compound & space group & system & theory & remark & result \\
\hline
BiMgO3 & R3 & lutetium substitutional on magnesium (Lu_Mg) (site 2 of 2), substituted fraction x = 1/8 & HSE06 & doubtful & theoretical widest gap near the Fermi level 1.674 eV \\
W2Nb2Se5Te3 & P1 & phosphorus substitutional on tellurium (P_Te) (site 3 of 3), substituted fraction x = 1/6 & rev-vdW-DF2 & - & density of states within about 0.4 eV of the Fermi level 0.584 states/eV per atom \\
CaPtGa2 & - & (010) film, about 10 Å thick, with Sr for the outermost Ca & GGA-PBEsol & - & density of states within about 0.2 eV of the Fermi level 0.474 states/eV per atom \\
BaLaRu2Ge2 & P4mm & Pt substituting for Ru, 1 in 8 & MACE-MPA-0 (machine-learned potential) & - & substitution energy -0.68 eV \\
Mo3WSe6Te2 & Cm & arsenic substitutional on selenium (As_Se) (site 1 of 3), substituted fraction x = 1/12 & r2SCAN+rVV10 & - & substitution energy 1.43 eV \\
ullmannite-type IrSbS & - & - & TASK & - & hole mass (harmonic mean over directions) 0.451 m_e \\
Ga2Rh3Mn & P2/m & - & r²SCAN & - & lattice constant a 4.259 Å; lattice constant b 3.024 Å; lattice constant c 6.711 Å; density 10.19 g/cm³; mean distance to the nearest neighbour 2.582 Å; mean distance from Rh to its 8 nearest neighbours 2.609 Å \\
CoW & P-1 & - & PBEsol+DMFT & - & largest lasting moment of a d shell in the paramagnet 0.177 μB; largest instantaneous moment of a d shell 1.469 μB; mass enhancement of the quasiparticles 1.241 \\
Al4NiY & P21/m & neutral yttrium vacancy (V_Y), simulation box of 24 atoms & r²SCAN & - & mean outward shift of the defect site's first shell of neighbours -0.046 Å; largest shift of a host atom 0.111 Å \\
PbLi2K2O4 & C2/m & neutral fluorine at an interstitial site (F_i), simulation box of 27 atoms & r2SCAN+rVV10 & - & net spin moment of the cell 1 μB; largest spin moment on one atom 0.658 μB \\
monocalcium gallate & Fd-3m & cadmium substitutional on calcium (Cd_Ca), substituted fraction x = 1/4 & RS-DDH & - & theoretical widest gap near the Fermi level 5.096 eV; theoretical gap between filled and empty levels 5.096 eV \\
germanium disulphide & Fdd2 & carbon substitutional on germanium (C_Ge) (site 2 of 2), substituted fraction x = 1/12 & MACE-MPA-0 (machine-learned potential) & - & substitution energy 2.99 eV \\